DFT results

Q: What does PET-OMat-S+D3(BJ) (machine-learned potential) give for As substituting for S (next to 3 Cr) in WCrS2Se2 (space group P3m1) (under -2% of biaxial strain in the (0001) plane, 1 in 8)?
A: The energy of substitution is 1.5 eV.